compound  case  theory  WBI(In–N_leaving)  q_IAO(central In) [e]  intrinsic atomic orbital (IAO) charge of the departing nitrogen [e]
the second transition state in the aqueous cleavage of the In-N bond of InCl2(H2O)-NHIn(OH)2(H2O) (a cluster model of InN) by HF with H3O⁺  3 further explicit waters, etchant at 1 mol/L, its parts already together, a path on which the metal first binds the new group; at this point: In-N breaks and H transfer  ωB97M-V/SMD//B3LYP-D4  0.11  1.34  -1.01